Relaxed structures from a DFT study of a Ga vacancy near the interface of pseudomorphic Al0.5Ga0.5N on GaN(0001)

They can include metastable forms and reference structures, such as a clean host or a free molecule. Learned potentials proposed many of the starting structures, and made any amorphous part.

A periodic cell (Al40Ga119N160, charge -2, net moment 1 μB), relaxed in r2SCAN:
319
Lattice="12.7344 0 0 0 11.0283 0 0 0 25.6158" pbc="T T T"
N 3.179 1.837 0.666
N 6.368 1.839 0.714
N 9.546 1.838 0.678
N 12.731 1.839 0.712
N 1.585 4.596 0.667
N 4.772 4.597 0.717
N 7.955 4.595 0.676
N 11.139 4.598 0.72
N 3.182 7.358 0.715
N 6.364 7.352 0.676
N 9.549 7.352 0.727
N 12.727 7.353 0.674
N 1.59 10.11 0.718
N 4.771 10.107 0.673
N 7.958 10.11 0.726
N 11.137 10.109 0.678
Ga 4.765 0.918 1.345
Ga 11.137 0.918 1.348
Ga 3.168 3.671 1.347
Ga 9.543 3.674 1.35
Ga 1.584 6.431 1.346
Ga 7.949 6.429 1.35
Ga 6.355 9.188 1.35
Ga 1.594 0.925 1.357
Ga 7.96 0.924 1.359
Ga 0.004 3.679 1.357
Ga 6.367 3.678 1.352
Ga 4.774 6.438 1.353
Ga 11.149 6.435 1.364
Ga 3.185 9.197 1.363
Ga 9.554 9.193 1.361
Ga 12.729 9.187 1.351
N 1.583 0.923 3.285
N 4.78 0.918 3.277
N 7.959 0.918 3.305
N 11.135 0.918 3.297
N 3.169 3.672 3.282
N 6.364 3.672 3.292
N 9.543 3.675 3.299
N 12.728 3.672 3.286
N 1.59 6.444 3.278
N 4.768 6.438 3.293
N 7.95 6.428 3.302
N 11.143 6.432 3.308
N 3.182 9.2 3.306
N 6.361 9.186 3.299
N 9.549 9.187 3.308
N 12.729 9.191 3.297
Ga 0.004 1.844 3.943
Ga 6.354 1.835 3.941
Ga 9.549 1.838 3.947
Ga 4.742 4.58 3.919
Ga 7.947 4.588 3.949
Ga 6.354 7.347 3.95
Ga 9.548 7.345 3.946
Ga 3.172 7.355 3.943
Ga 7.952 10.105 3.942
Ga 11.144 10.111 3.947
Ga 3.18 1.844 3.995
Ga 1.592 4.597 3.992
Ga 11.151 4.587 3.954
Ga 0.009 7.35 3.958
Ga 1.588 10.127 3.955
Ga 4.77 10.123 3.958
N 3.198 1.699 5.844
N 1.464 4.689 5.841
N 4.962 4.707 5.816
N 6.373 1.823 5.893
N 9.544 1.833 5.899
N 12.727 1.84 5.892
N 7.951 4.583 5.902
N 11.114 4.585 5.901
N 6.368 7.349 5.902
N 9.541 7.347 5.899
N 3.172 7.369 5.894
N 12.711 7.384 5.903
N 1.567 10.104 5.902
N 4.796 10.084 5.903
N 7.96 10.103 5.897
N 11.128 10.12 5.899
Ga 4.739 0.936 6.522
Ga 7.954 0.913 6.531
Ga 11.152 0.931 6.529
Ga 1.631 0.966 6.518
Ga 0.054 3.692 6.519
Ga 9.548 3.671 6.534
Ga 1.586 6.406 6.522
Ga 7.95 6.421 6.53
Ga 11.15 6.422 6.521
Ga 3.173 9.209 6.521
Ga 6.367 9.184 6.534
Ga 9.55 9.186 6.529
Ga 12.726 9.201 6.533
Ga 6.355 3.639 6.554
Ga 4.739 6.454 6.551
N 1.588 0.919 8.491
N 4.782 0.911 8.491
N 7.958 0.918 8.495
N 11.14 0.923 8.491
N 6.373 3.673 8.501
N 9.547 3.676 8.494
N 12.729 3.679 8.49
N 1.584 6.448 8.491
N 4.775 6.445 8.5
N 7.957 6.431 8.491
N 11.138 6.434 8.49
N 3.181 9.194 8.491
N 6.371 9.188 8.495
N 9.549 9.19 8.493
N 12.727 9.196 8.496
N 3.195 3.687 8.663
Ga 0.011 1.848 9.108
Ga 6.353 1.835 9.12
Ga 9.552 1.84 9.115
Ga 3.187 1.882 9.07
Ga 1.629 4.583 9.07
Ga 4.745 4.582 9.104
Ga 7.956 4.592 9.119
Ga 11.151 4.591 9.11
Ga 9.55 7.349 9.114
Ga 0.003 7.353 9.11
Ga 3.172 7.351 9.116
Ga 6.364 7.351 9.118
Ga 1.59 10.122 9.109
Ga 4.772 10.116 9.11
Ga 7.956 10.11 9.119
Ga 11.143 10.116 9.115
N 3.186 1.815 11.091
N 6.366 1.837 11.09
N 9.551 1.841 11.08
N 12.729 1.839 11.084
N 1.57 4.613 11.091
N 4.8 4.612 11.11
N 7.965 4.598 11.082
N 11.134 4.596 11.083
N 3.18 7.354 11.088
N 6.373 7.358 11.082
N 9.546 7.353 11.083
N 12.729 7.36 11.079
N 1.585 10.106 11.083
N 4.78 10.106 11.079
N 7.957 10.111 11.086
N 11.14 10.114 11.08
Ga 3.179 3.677 11.642
Ga 1.597 0.922 11.695
Ga 4.766 0.918 11.709
Ga 7.958 0.923 11.702
Ga 11.143 0.923 11.709
Ga 0.004 3.683 11.696
Ga 6.367 3.681 11.706
Ga 9.55 3.677 11.71
Ga 1.584 6.431 11.708
Ga 4.777 6.436 11.705
Ga 7.955 6.432 11.711
Ga 11.144 6.434 11.697
Ga 3.182 9.193 11.697
Ga 6.364 9.191 11.711
Ga 9.551 9.193 11.7
Ga 12.731 9.191 11.707
N 1.617 0.937 13.665
N 4.748 0.9 13.691
N 7.991 0.938 13.664
N 11.108 0.902 13.687
N 0.025 3.694 13.665
N 3.151 3.66 13.667
N 6.403 3.693 13.671
N 9.518 3.659 13.688
N 1.558 6.423 13.69
N 7.927 6.416 13.688
N 4.806 6.46 13.671
N 11.172 6.453 13.662
N 3.214 9.213 13.663
N 6.337 9.174 13.688
N 9.581 9.209 13.663
N 12.699 9.175 13.686
Al 3.182 1.846 14.241
Al 1.596 4.595 14.241
Ga 0 1.841 14.267
Ga 6.367 1.839 14.27
Al 9.55 1.84 14.258
Ga 4.768 4.594 14.253
Al 7.958 4.596 14.261
Ga 11.144 4.597 14.268
Al -0.001 7.355 14.257
Ga 3.182 7.357 14.268
Al 6.366 7.354 14.26
Ga 9.551 7.354 14.269
Ga 1.591 10.113 14.267
Al 4.774 10.112 14.258
Ga 7.959 10.112 14.27
Al 11.142 10.112 14.257
N 3.149 1.821 16.151
N 9.516 1.821 16.159
N 0.027 1.857 16.235
N 6.397 1.856 16.236
N 1.557 4.578 16.151
N 4.804 4.614 16.228
N 7.926 4.579 16.161
N 11.17 4.615 16.235
N 6.335 7.335 16.161
N 12.698 7.335 16.159
N 3.211 7.372 16.235
N 9.579 7.372 16.235
N 1.619 10.127 16.234
N 4.741 10.09 16.16
N 7.988 10.128 16.235
N 11.107 10.092 16.158
Al 1.595 0.924 16.787
Ga 4.764 0.918 16.792
Al 7.961 0.923 16.794
Ga 11.134 0.917 16.797
Al 0.004 3.681 16.788
Ga 3.174 3.674 16.788
Al 6.368 3.681 16.789
Ga 9.542 3.674 16.797
Ga 1.582 6.428 16.791
Al 4.777 6.436 16.788
Ga 7.95 6.431 16.798
Al 11.145 6.438 16.793
Al 3.185 9.194 16.792
Ga 6.358 9.188 16.797
Al 9.553 9.195 16.793
Ga 12.725 9.188 16.796
N 1.625 0.941 18.685
N 7.993 0.941 18.69
N 0.033 3.699 18.686
N 6.401 3.699 18.687
N 4.809 6.455 18.686
N 11.175 6.456 18.689
N 3.217 9.213 18.688
N 9.584 9.212 18.689
N 4.741 0.902 18.756
N 11.108 0.902 18.759
N 3.149 3.659 18.754
N 9.517 3.659 18.76
N 1.557 6.416 18.756
N 7.925 6.416 18.76
N 6.334 9.173 18.76
N 12.7 9.173 18.759
Ga 0.006 1.844 19.325
Al 3.177 1.838 19.323
Ga 6.372 1.844 19.326
Al 9.545 1.837 19.328
Al 1.586 4.594 19.323
Ga 4.78 4.601 19.324
Al 7.952 4.594 19.327
Ga 11.149 4.601 19.327
Ga 3.189 7.357 19.325
Al 6.36 7.351 19.326
Ga 9.556 7.358 19.329
Al 12.728 7.351 19.326
Ga 1.597 10.116 19.325
Al 4.769 10.109 19.325
Ga 7.965 10.115 19.329
Al 11.136 10.108 19.328
N 3.146 1.819 21.214
N 9.513 1.819 21.218
N 1.553 4.576 21.214
N 7.921 4.576 21.218
N 6.33 7.333 21.218
N 12.696 7.333 21.216
N 4.738 10.09 21.216
N 11.104 10.089 21.218
N 0.029 1.858 21.285
N 6.397 1.858 21.287
N 4.805 4.615 21.285
N 11.171 4.615 21.287
N 3.213 7.372 21.285
N 9.58 7.372 21.289
N 1.62 10.129 21.285
N 7.989 10.128 21.289
Al 1.594 0.923 21.86
Ga 4.764 0.915 21.86
Al 7.962 0.923 21.863
Ga 11.131 0.915 21.862
Al 0.002 3.68 21.86
Ga 3.172 3.672 21.859
Al 6.369 3.68 21.861
Ga 9.539 3.672 21.863
Ga 1.58 6.429 21.86
Al 4.777 6.437 21.861
Ga 7.947 6.429 21.863
Al 11.145 6.437 21.863
Al 3.186 9.195 21.86
Ga 6.356 9.186 21.863
Al 9.553 9.194 21.865
Ga 12.723 9.186 21.862
N 1.625 0.941 23.748
N 0.032 3.699 23.749
N 3.217 9.214 23.748
N 4.739 0.9 23.812
N 7.994 0.94 23.753
N 11.104 0.899 23.815
N 3.146 3.658 23.81
N 6.401 3.699 23.751
N 9.513 3.657 23.816
N 1.554 6.416 23.812
N 7.922 6.414 23.817
N 4.809 6.456 23.751
N 11.175 6.456 23.753
N 6.331 9.171 23.816
N 9.584 9.211 23.756
N 12.697 9.172 23.815
Ga 0.003 1.842 24.391
Al 3.177 1.837 24.397
Ga 6.37 1.842 24.391
Al 9.545 1.837 24.402
Al 1.585 4.595 24.398
Ga 4.776 4.599 24.393
Al 7.953 4.594 24.401
Ga 11.145 4.599 24.395
Ga 3.186 7.359 24.392
Al 6.361 7.351 24.402
Ga 9.554 7.355 24.399
Al 12.728 7.352 24.401
Ga 1.595 10.114 24.394
Al 4.769 10.108 24.4
Ga 7.961 10.113 24.397
Al 11.137 10.108 24.403

A periodic cell (Al40Ga119N160, charge -2, net moment 1 μB), relaxed in r2SCAN:
319
Lattice="12.7344 0 0 0 11.0283 0 0 0 25.6158" pbc="T T T"
N 0 1.838 0.716
N 3.183 1.836 0.668
N 6.371 1.838 0.714
N 9.549 1.837 0.68
N 1.592 4.594 0.673
N 4.779 4.598 0.714
N 7.96 4.596 0.676
N 11.144 4.596 0.724
N 3.186 7.358 0.716
N 6.369 7.353 0.675
N 9.553 7.352 0.729
N 12.732 7.351 0.678
N 1.594 10.109 0.72
N 4.774 10.107 0.674
N 7.961 10.11 0.726
N 11.141 10.107 0.681
Ga 4.77 0.918 1.347
Ga 11.138 0.917 1.349
Ga 3.185 3.67 1.349
Ga 1.591 6.431 1.342
Ga 1.599 0.924 1.358
Ga 7.962 0.924 1.362
Ga 0.008 3.677 1.354
Ga 6.372 3.679 1.359
Ga 9.544 3.674 1.351
Ga 4.781 6.437 1.359
Ga 7.95 6.428 1.353
Ga 11.15 6.435 1.363
Ga 3.191 9.196 1.364
Ga 6.359 9.187 1.353
Ga 9.556 9.193 1.363
Ga 12.733 9.187 1.351
N 1.584 0.92 3.287
N 4.781 0.921 3.28
N 7.963 0.919 3.306
N 11.139 0.915 3.3
N 0.004 3.672 3.293
N 3.19 3.672 3.283
N 6.374 3.671 3.287
N 9.551 3.675 3.301
N 1.596 6.435 3.286
N 4.774 6.445 3.287
N 7.955 6.429 3.303
N 11.148 6.43 3.311
N 0 9.185 3.3
N 3.185 9.2 3.308
N 6.365 9.191 3.299
N 9.553 9.187 3.309
Ga 0.007 1.834 3.942
Ga 6.358 1.843 3.945
Ga 9.55 1.838 3.949
Ga 1.621 4.581 3.926
Ga 11.151 4.586 3.948
Ga 9.549 7.344 3.947
Ga 3.191 7.354 3.944
Ga 7.954 10.109 3.946
Ga 11.146 10.106 3.947
Ga 3.185 1.844 3.994
Ga 4.772 4.595 3.991
Ga 7.947 4.588 3.959
Ga 0.012 7.346 3.951
Ga 6.357 7.349 3.96
Ga 1.594 10.122 3.955
Ga 4.776 10.127 3.96
N 3.166 1.696 5.844
N 1.405 4.703 5.821
N 4.901 4.687 5.84
N 6.37 1.839 5.893
N 9.553 1.832 5.901
N 12.724 1.823 5.895
N 7.983 4.585 5.905
N 11.144 4.582 5.902
N -0.001 7.347 5.904
N 9.556 7.346 5.901
N 3.192 7.368 5.896
N 6.39 7.384 5.905
N 1.569 10.084 5.903
N 4.796 10.105 5.905
N 7.97 10.119 5.899
N 11.138 10.102 5.9
Ga 1.623 0.935 6.524
Ga 7.946 0.929 6.531
Ga 11.143 0.912 6.533
Ga 4.734 0.965 6.52
Ga 6.309 3.69 6.521
Ga 9.55 3.67 6.536
Ga 4.779 6.404 6.523
Ga 7.949 6.422 6.523
Ga 11.149 6.42 6.531
Ga 3.191 9.207 6.523
Ga 6.372 9.2 6.535
Ga 9.547 9.185 6.531
Ga 12.733 9.184 6.536
Ga 0.007 3.64 6.554
Ga 1.626 6.449 6.552
N 1.581 0.91 8.495
N 4.775 0.919 8.49
N 7.957 0.922 8.495
N 11.139 0.918 8.494
N 6.369 3.677 8.492
N 9.55 3.675 8.496
N 12.724 3.672 8.502
N 1.589 6.444 8.499
N 4.779 6.447 8.494
N 7.959 6.433 8.489
N 11.14 6.43 8.495
N 3.182 9.193 8.493
N 6.371 9.195 8.498
N 9.548 9.189 8.495
N 12.727 9.187 8.496
N 3.168 3.685 8.666
Ga 0.008 1.835 9.122
Ga 6.35 1.847 9.111
Ga 9.548 1.839 9.117
Ga 3.179 1.881 9.073
Ga 1.619 4.582 9.103
Ga 4.735 4.58 9.075
Ga 7.947 4.591 9.11
Ga 11.142 4.59 9.123
Ga 3.189 7.35 9.117
Ga 9.546 7.348 9.116
Ga 0.002 7.35 9.12
Ga 6.362 7.352 9.111
Ga 1.591 10.114 9.114
Ga 4.773 10.122 9.108
Ga 7.954 10.114 9.119
Ga 11.142 10.11 9.118
N 3.182 1.814 11.094
N 6.364 1.838 11.086
N 9.55 1.84 11.082
N 12.727 1.836 11.091
N 1.563 4.614 11.106
N 4.792 4.609 11.099
N 7.963 4.597 11.079
N 11.132 4.594 11.089
N 3.179 7.353 11.089
N 6.373 7.358 11.081
N 9.547 7.352 11.085
N 12.729 7.358 11.084
N 1.583 10.103 11.087
N 4.778 10.107 11.079
N 7.957 10.111 11.087
N 11.14 10.112 11.082
Ga 3.18 3.676 11.644
Ga 1.597 0.919 11.7
Ga 4.766 0.919 11.708
Ga 7.954 0.924 11.701
Ga 11.139 0.92 11.714
Ga 6.362 3.682 11.698
Ga 9.543 3.676 11.712
Ga 12.733 3.68 11.707
Ga 1.586 6.434 11.717
Ga 4.778 6.431 11.7
Ga 7.953 6.431 11.709
Ga 11.142 6.433 11.703
Ga 3.184 9.192 11.698
Ga 6.363 9.19 11.709
Ga 9.549 9.192 11.702
Ga 12.73 9.19 11.713
N 1.616 0.935 13.669
N 4.747 0.9 13.692
N 7.99 0.938 13.664
N 11.107 0.9 13.69
N 0.023 3.692 13.673
N 3.15 3.659 13.669
N 6.401 3.693 13.668
N 9.517 3.658 13.69
N 1.558 6.423 13.696
N 7.927 6.416 13.688
N 4.806 6.458 13.668
N 11.172 6.452 13.666
N 3.213 9.212 13.664
N 6.336 9.174 13.688
N 9.58 9.208 13.664
N 12.699 9.173 13.69
Al 3.182 1.845 14.243
Al 1.596 4.594 14.245
Ga 6.366 1.84 14.269
Al 9.548 1.839 14.26
Ga 12.733 1.838 14.272
Ga 4.768 4.593 14.253
Al 7.956 4.595 14.26
Ga 11.141 4.596 14.273
Ga 3.184 7.356 14.27
Al 6.365 7.353 14.259
Ga 9.549 7.353 14.271
Al 12.733 7.354 14.262
Ga 1.591 10.112 14.27
Al 4.775 10.112 14.258
Ga 7.958 10.111 14.27
Al 11.14 10.11 14.261
N 3.149 1.82 16.153
N 9.516 1.82 16.161
N 0.027 1.855 16.238
N 6.397 1.856 16.236
N 1.557 4.577 16.154
N 4.804 4.613 16.229
N 7.926 4.578 16.161
N 11.169 4.614 16.238
N 6.335 7.335 16.16
N 12.698 7.335 16.163
N 3.212 7.371 16.237
N 9.579 7.371 16.236
N 1.62 10.126 16.237
N 4.742 10.09 16.16
N 7.988 10.128 16.236
N 11.107 10.091 16.161
Al 1.596 0.923 16.79
Ga 4.765 0.917 16.793
Al 7.961 0.923 16.794
Ga 11.133 0.916 16.799
Al 0.004 3.68 16.791
Ga 3.175 3.673 16.789
Al 6.368 3.68 16.789
Ga 9.541 3.673 16.799
Ga 1.583 6.428 16.794
Al 4.778 6.435 16.789
Ga 7.95 6.43 16.799
Al 11.145 6.437 16.796
Al 3.187 9.193 16.794
Ga 6.358 9.187 16.798
Al 9.553 9.194 16.795
Ga 12.726 9.187 16.799
N 1.626 0.94 18.688
N 7.994 0.94 18.691
N 0.034 3.698 18.688
N 6.402 3.698 18.688
N 4.81 6.454 18.687
N 11.176 6.455 18.692
N 3.218 9.212 18.69
N 9.585 9.211 18.691
N 4.742 0.901 18.757
N 11.109 0.901 18.762
N 3.15 3.658 18.756
N 9.518 3.658 18.762
N 1.558 6.415 18.758
N 7.926 6.416 18.761
N 6.335 9.172 18.76
N 12.701 9.172 18.762
Ga 0.007 1.844 19.327
Al 3.179 1.837 19.325
Ga 6.373 1.844 19.327
Al 9.546 1.836 19.329
Al 1.587 4.593 19.325
Ga 4.782 4.6 19.326
Al 7.954 4.593 19.328
Ga 11.15 4.6 19.329
Ga 3.191 7.357 19.326
Al 6.362 7.35 19.327
Ga 9.557 7.357 19.331
Al 12.73 7.35 19.328
Ga 1.599 10.115 19.328
Al 4.77 10.108 19.326
Ga 7.966 10.114 19.33
Al 11.137 10.107 19.33
N 3.147 1.818 21.216
N 9.515 1.818 21.22
N 1.556 4.575 21.217
N 7.924 4.575 21.218
N 6.332 7.332 21.218
N 12.698 7.332 21.219
N 4.74 10.089 21.217
N 11.106 10.089 21.221
N 0.031 1.857 21.288
N 6.399 1.857 21.287
N 4.807 4.614 21.286
N 11.174 4.614 21.29
N 3.215 7.371 21.287
N 9.582 7.371 21.291
N 1.622 10.128 21.288
N 7.991 10.128 21.29
Al 1.596 0.922 21.862
Ga 4.766 0.914 21.861
Al 7.963 0.922 21.864
Ga 11.133 0.914 21.864
Al 0.005 3.68 21.863
Ga 3.175 3.672 21.86
Al 6.372 3.68 21.862
Ga 9.541 3.671 21.864
Ga 1.583 6.428 21.863
Al 4.78 6.437 21.862
Ga 7.949 6.429 21.864
Al 11.147 6.437 21.866
Al 3.188 9.194 21.861
Ga 6.358 9.186 21.864
Al 9.555 9.193 21.867
Ga 12.725 9.185 21.864
N 1.628 0.94 23.751
N 4.741 0.899 23.812
N 7.997 0.939 23.754
N 11.107 0.898 23.817
N 0.036 3.698 23.753
N 3.149 3.657 23.812
N 6.405 3.698 23.75
N 9.517 3.656 23.818
N 1.557 6.414 23.815
N 7.925 6.414 23.817
N 4.813 6.456 23.751
N 11.178 6.455 23.756
N 3.22 9.213 23.75
N 6.333 9.171 23.816
N 9.587 9.211 23.758
N 12.699 9.171 23.818
Ga 0.006 1.841 24.393
Al 3.181 1.837 24.399
Ga 6.373 1.842 24.393
Al 9.547 1.836 24.404
Al 1.59 4.593 24.401
Ga 4.781 4.599 24.393
Al 7.956 4.594 24.403
Ga 11.148 4.598 24.397
Ga 3.19 7.358 24.393
Al 6.365 7.351 24.403
Ga 9.556 7.355 24.401
Al 12.732 7.351 24.403
Ga 1.599 10.113 24.396
Al 4.772 10.108 24.401
Ga 7.964 10.113 24.399
Al 11.14 10.107 24.405

A periodic cell (Al40Ga119N160, charge -1), relaxed in r2SCAN:
319
Lattice="12.7344 0 0 0 11.0283 0 0 0 25.6158" pbc="T T T"
N 0.001 1.825 0.691
N 6.37 1.844 0.719
N 3.183 1.853 0.676
N 9.55 1.851 0.686
N 1.595 4.607 0.659
N 4.773 4.6 0.727
N 7.962 4.6 0.685
N 11.143 4.61 0.709
N -0.001 7.37 0.66
N 3.186 7.363 0.713
N 6.366 7.359 0.676
N 9.546 7.362 0.719
N 1.6 10.117 0.713
N 4.773 10.116 0.676
N 7.96 10.119 0.728
N 11.136 10.115 0.673
Ga 1.604 0.929 1.348
Ga 4.767 0.926 1.347
Ga 11.139 0.921 1.333
Ga 0.011 3.667 1.283
Ga 9.555 3.689 1.346
Ga 1.585 6.446 1.321
Ga 7.948 6.438 1.344
Ga 11.153 6.457 1.328
Ga -0.001 9.205 1.33
Ga 6.356 9.194 1.346
Ga 7.961 0.932 1.356
Ga 3.172 3.685 1.365
Ga 6.369 3.683 1.356
Ga 4.778 6.443 1.354
Ga 3.191 9.2 1.357
Ga 9.554 9.2 1.352
N 0.002 3.63 3.201
N 1.594 0.925 3.282
N 4.775 0.932 3.286
N 7.969 0.93 3.31
N 11.136 0.921 3.292
N 3.146 3.705 3.325
N 6.375 3.677 3.292
N 9.586 3.703 3.331
N 4.771 6.45 3.287
N 7.954 6.436 3.301
N 1.574 6.455 3.271
N 11.156 6.464 3.274
N 3.185 9.197 3.306
N 6.364 9.197 3.298
N 9.552 9.191 3.305
N 12.733 9.222 3.279
Ga 0.012 1.826 3.913
Ga 6.357 1.846 3.939
Ga 9.56 1.85 3.926
Ga 1.523 4.604 3.88
Ga 7.954 4.598 3.935
Ga 11.229 4.617 3.855
Ga 3.179 7.348 3.929
Ga 9.552 7.346 3.926
Ga 0.006 7.399 3.933
Ga 1.601 10.13 3.942
Ga 7.955 10.111 3.932
Ga 11.142 10.115 3.934
Ga 3.179 1.859 4.007
Ga 4.764 4.604 3.988
Ga 6.353 7.355 3.954
Ga 4.771 10.13 3.953
N 11.836 4.827 5.727
N 0.788 4.858 5.709
N 4.899 4.678 5.838
N 0.005 1.748 5.881
N 3.176 1.734 5.861
N 6.378 1.828 5.895
N 9.564 1.826 5.895
N 8.01 4.6 5.892
N 3.149 7.31 5.888
N 9.575 7.318 5.89
N 6.385 7.372 5.903
N 12.726 7.509 5.883
N 1.595 10.091 5.892
N 4.788 10.085 5.902
N 7.972 10.098 5.892
N 11.117 10.121 5.893
Ga 1.672 0.899 6.528
Ga 7.927 0.886 6.534
Ga 11.142 0.892 6.549
Ga 4.725 0.952 6.518
Ga 6.267 3.67 6.527
Ga 4.765 6.388 6.524
Ga 7.953 6.435 6.53
Ga 1.51 6.501 6.53
Ga 11.224 6.517 6.522
Ga 3.186 9.173 6.516
Ga 6.365 9.187 6.532
Ga 9.552 9.173 6.526
Ga 0.001 9.271 6.546
Ga 9.334 3.534 6.633
Ga 0.105 3.427 6.701
N 1.587 0.899 8.501
N 4.777 0.91 8.489
N 7.965 0.914 8.493
N 11.142 0.909 8.504
N 6.375 3.668 8.489
N 9.556 3.666 8.505
N 1.571 6.429 8.477
N 4.777 6.437 8.491
N 7.96 6.428 8.488
N 11.148 6.423 8.476
N 3.181 9.177 8.485
N 6.372 9.189 8.493
N 9.551 9.178 8.489
N 12.728 9.197 8.505
N 0.001 3.629 8.57
N 3.164 3.68 8.633
Ga 6.35 1.834 9.117
Ga 3.183 1.88 9.08
Ga 1.636 4.583 9.13
Ga 4.728 4.571 9.077
Ga 7.929 4.603 9.134
Ga 11.156 4.596 9.127
Ga 3.182 7.335 9.108
Ga 6.356 7.348 9.114
Ga 9.548 7.34 9.118
Ga 0.005 7.356 9.129
Ga 1.602 10.103 9.129
Ga 4.771 10.112 9.108
Ga 7.954 10.099 9.124
Ga 11.139 10.096 9.134
Ga 0.016 1.783 9.182
Ga 9.555 1.808 9.15
N 3.183 1.812 11.093
N 6.366 1.83 11.085
N 9.553 1.833 11.092
N 12.729 1.819 11.124
N 1.567 4.608 11.113
N 4.791 4.599 11.093
N 7.964 4.59 11.082
N 11.133 4.588 11.082
N 3.175 7.342 11.079
N 9.549 7.343 11.08
N 6.372 7.351 11.077
N 12.729 7.353 11.082
N 1.587 10.095 11.093
N 4.778 10.1 11.075
N 7.959 10.104 11.085
N 11.138 10.105 11.089
Ga 1.608 0.908 11.721
Ga 4.766 0.911 11.712
Ga 7.951 0.914 11.712
Ga 11.137 0.907 11.74
Ga 0 3.673 11.718
Ga 3.183 3.668 11.665
Ga 6.359 3.674 11.706
Ga 9.546 3.672 11.725
Ga 1.586 6.43 11.727
Ga 4.776 6.423 11.7
Ga 7.953 6.429 11.717
Ga 11.143 6.429 11.711
Ga 3.187 9.18 11.703
Ga 6.361 9.184 11.713
Ga 9.547 9.183 11.711
Ga 12.732 9.185 11.723
N 1.62 0.93 13.679
N 4.748 0.895 13.69
N 7.99 0.933 13.667
N 11.105 0.895 13.702
N 0.023 3.689 13.675
N 3.151 3.655 13.674
N 6.402 3.689 13.667
N 9.518 3.655 13.691
N 1.558 6.419 13.698
N 7.927 6.411 13.687
N 11.172 6.447 13.666
N 4.806 6.453 13.664
N 3.215 9.205 13.664
N 6.336 9.169 13.686
N 9.58 9.203 13.666
N 12.699 9.169 13.693
Ga 0.001 1.834 14.282
Al 3.185 1.84 14.254
Ga 6.365 1.835 14.276
Al 9.547 1.835 14.271
Al 1.596 4.59 14.254
Ga 4.769 4.591 14.261
Al 7.956 4.591 14.266
Ga 11.142 4.592 14.282
Al -0.001 7.35 14.269
Al 6.364 7.349 14.262
Ga 9.549 7.348 14.278
Ga 3.186 7.351 14.276
Ga 1.594 10.104 14.279
Al 4.775 10.107 14.263
Ga 7.957 10.106 14.277
Al 11.14 10.103 14.271
N 3.151 1.818 16.158
N 9.515 1.819 16.166
N 0.027 1.853 16.242
N 6.397 1.854 16.238
N 1.558 4.574 16.157
N 4.805 4.612 16.231
N 7.926 4.576 16.163
N 11.169 4.612 16.241
N 6.335 7.332 16.16
N 12.698 7.332 16.165
N 3.213 7.368 16.239
N 9.579 7.368 16.238
N 1.621 10.123 16.24
N 4.742 10.088 16.161
N 7.987 10.125 16.238
N 11.107 10.088 16.166
Al 1.597 0.921 16.795
Ga 4.766 0.914 16.799
Al 7.96 0.921 16.8
Ga 11.133 0.914 16.805
Al 0.004 3.678 16.797
Ga 3.176 3.671 16.796
Al 6.368 3.678 16.795
Ga 9.54 3.672 16.806
Ga 1.584 6.426 16.799
Al 4.779 6.433 16.794
Ga 7.949 6.428 16.804
Al 11.145 6.435 16.802
Al 3.188 9.191 16.799
Ga 6.358 9.184 16.803
Al 9.552 9.191 16.801
Ga 12.726 9.184 16.805
N 1.627 0.941 18.69
N 7.992 0.94 18.694
N 0.034 3.698 18.692
N 6.401 3.697 18.69
N 4.811 6.454 18.69
N 11.175 6.455 18.695
N 3.219 9.212 18.692
N 9.583 9.211 18.694
N 4.743 0.901 18.76
N 11.108 0.901 18.764
N 3.151 3.659 18.758
N 9.517 3.659 18.765
N 1.559 6.416 18.761
N 7.925 6.415 18.763
N 6.334 9.172 18.762
N 12.701 9.173 18.763
Ga 0.007 1.843 19.329
Al 3.18 1.838 19.326
Ga 6.373 1.844 19.332
Al 9.544 1.837 19.331
Al 1.588 4.594 19.327
Ga 4.782 4.601 19.329
Al 7.952 4.594 19.331
Ga 11.149 4.6 19.331
Ga 3.192 7.357 19.328
Al 6.361 7.351 19.331
Ga 9.556 7.358 19.333
Al 12.729 7.351 19.329
Ga 1.6 10.115 19.329
Al 4.771 10.109 19.33
Ga 7.964 10.115 19.333
Al 11.136 10.107 19.33
N 3.149 1.821 21.216
N 9.512 1.821 21.221
N 1.556 4.577 21.218
N 7.921 4.578 21.222
N 6.331 7.335 21.222
N 12.698 7.336 21.219
N 4.741 10.093 21.22
N 11.104 10.091 21.22
N 0.03 1.859 21.29
N 6.398 1.86 21.293
N 4.807 4.617 21.289
N 11.172 4.617 21.291
N 3.216 7.373 21.288
N 9.579 7.374 21.292
N 1.624 10.13 21.287
N 7.989 10.132 21.293
Al 1.599 0.925 21.858
Ga 4.765 0.918 21.863
Al 7.962 0.925 21.866
Ga 11.13 0.917 21.858
Al 0.004 3.683 21.859
Ga 3.176 3.674 21.858
Al 6.37 3.683 21.866
Ga 9.539 3.674 21.862
Ga 1.584 6.432 21.857
Al 4.78 6.438 21.864
Ga 7.947 6.43 21.864
Al 11.146 6.441 21.86
Al 3.189 9.197 21.86
Ga 6.357 9.189 21.864
Al 9.553 9.197 21.864
Ga 12.725 9.191 21.858
N 1.634 0.945 23.747
N 3.222 9.217 23.75
N 4.74 0.905 23.818
N 7.995 0.946 23.758
N 11.101 0.903 23.812
N 0.036 3.702 23.751
N 3.151 3.662 23.811
N 6.403 3.703 23.759
N 9.514 3.661 23.817
N 1.558 6.422 23.81
N 7.923 6.417 23.82
N 4.812 6.458 23.755
N 11.177 6.463 23.751
N 6.332 9.176 23.82
N 9.584 9.217 23.755
N 12.699 9.181 23.812
Ga 0.006 1.837 24.37
Al 3.182 1.846 24.4
Ga 6.371 1.846 24.393
Al 9.546 1.844 24.401
Al 1.594 4.601 24.386
Ga 4.778 4.602 24.397
Al 7.955 4.598 24.404
Ga 11.144 4.606 24.378
Ga 3.19 7.363 24.387
Al 6.363 7.356 24.4
Ga 9.552 7.362 24.388
Al 12.732 7.361 24.386
Ga 1.601 10.118 24.386
Al 4.771 10.114 24.4
Ga 7.962 10.118 24.395
Al 11.137 10.113 24.394
